Calculated properties

Compound & Symmetry & System & measured & Theory & Remark & Surface energy γ [J/m^2] \\
\hline
TiPtSi2 & Pmn2_1 & (100) facet, 4.0 Å slab & - & GGA-PBEsol & - & 1.4 \\
Ga3AlS6 & Cm & (010) surface, 7.3 Å film & - & GGA-PBE & doubtful: the cells may differ in a second way, such as a distortion that only some of them made, so their differences needn't come from the stated change & 0.3 \\
LiMg2Ga & Fm-3m & (110) facet, 6.9 Å slab & - & PET-OMAD-S (machine-learned potential) & - & 0.6 \\
AgBiO2 & C2/m & (010) facet, 5.3 Å slab & - & PET-OMat-S (machine-learned potential) & - & 0.4 \\
double perovskite Ba2CaMoO6 & - & (110) facet, 5.9 Å slab & - & r²SCAN & - & 1.0 \\
MoTi & Pm-3m & (110) surface, 8.8 Å film & - & GGA-PBEsol & - & 2.3 \\
ordered PbTe0.25S0.25Se0.5 & I4/mmm & (100) facet, 15.4 Å slab & - & PET-OMat-S (machine-learned potential) & - & 0.1 \\
Ti2CSi & Pmc2_1 & (010) facet, 14.1 Å slab & - & r²SCAN & - & 2.3 \\
TiCoCuAl & Pmm2 & (110) facet, 8.7 Å slab & - & r²SCAN & - & 1.6 \\
ordered Cs0.6K0.4Cl & P4/mmm & (110) facet, 11.5 Å slab & - & BLYP & doubtful: it includes the strain energy of another functional's geometry & 0.1 \\
BaSnGe2 & Cmcm & (001) facet, 5.2 Å slab & - & PET-MAD-S 1.6 (machine-learned potential) & - & 0.3 \\
Ti2NbN3 & I4/mmm & (110) surface, 4.3 Å film & - & LDA & doubtful: it includes the strain energy of another functional's geometry & 1.8 \\
ordered Rb0.5Li0.5F & C2/c & (001) facet, 7.7 Å slab & - & SevenNet-l3i5 (machine-learned potential) & - & 0.4 \\
Gd2O3 & R-3c & (0001) surface, 10.1 Å film & - & PET-OMat-S (machine-learned potential) & - & 1.1 \\
FeCoNiAl & P4mm & (110) surface, 8.1 Å film & - & GGA-PBE & doubtful: it includes the strain energy of another functional's geometry & 1.7 \\
4H-Cu & P63/mmc & (0001) surface, 6.2 Å film & Cu (Fm-3m): mean surface energy = 1.7 J/m² (approximate, solid-vapour) & GGA-PBEsol & doubtful: the k-mesh, or the interpolation on it, may be too coarse & 1.7 \\
HfSiO4 & Cmmm & (010) facet, 16.3 Å slab & - & SevenNet-0 (machine-learned potential) & - & 1.2 \\
MgSiO3 & C2/m & (100) surface, 12.6 Å film & - & GGA-PBE & - & 0.1 \\
NiCu5 & C2/m & (010) facet, 7.5 Å slab & - & r²SCAN & doubtful: it includes the strain energy of another functional's geometry & 1.9 \\
ordered In0.5Al0.5Sb & P3m1 & (11-20) facet, 8.9 Å slab & - & LDA & doubtful: it includes the strain energy of another functional's geometry & 0.5 \\
zincblende GaP & - & (110) facet, 13.5 Å slab & surface energy = 0.94 J/m² ((110) face, fracture energy, fracture experiments) & vdW-DF-C09 & doubtful: it includes the strain energy of another functional's geometry & 1.0 \\
ordered Hf0.5Ti0.5S2 & Pc & (010) facet, 17.9 Å slab & - & GGA-PBE & - & 0.3 \\
WMo2Si6 & C222 & (001) facet, 19.9 Å slab & - & PET-MAD-S 1.6 (machine-learned potential) & - & 1.8 \\
orthorhombic tridymite (SiO2) & C222_1 & (110) facet, 4.4 Å slab & SiO2 (phase not stated): mean surface energy = 0.3 J/m² & GGA-PBEsol & - & 0.6 \\
ordered MgS0.5Se0.5 & R-3m & (11-20) facet, 9.4 Å slab & - & WC & doubtful: it includes the strain energy of another functional's geometry & 0.9 \\
AlB2 & P6/mmm & (10-11) facet, 12.2 Å slab & - & WC & doubtful: it includes the strain energy of another functional's geometry & 1.7 \\
InGaNSb & P3m1 & (11-20) facet, 3.9 Å slab & - & RPBE+D3 & doubtful: it includes the strain energy of another functional's geometry & 0.4 \\
cubic Rb2Se & - & (110) facet, 17.2 Å slab & - & GGA-PBE & - & 0.2 \\
GaAlS3 & Cc & (010) facet, 12.8 Å slab & - & PW91 & doubtful: it includes the strain energy of another functional's geometry & 0.5 \\
CrB-type VB & Cmcm & (001) surface, 5.9 Å film & - & GGA-PBE & - & 3.9 \\
In2GaAs3 & P3m1 & (11-20) facet, 4.2 Å slab & - & PBE+D3(BJ) & doubtful: it includes the strain energy of another functional's geometry & 0.6 \\
TaSi2 & I4/mmm & (001) surface, 12.2 Å film & - & GGA-PBEsol & - & 2.2 \\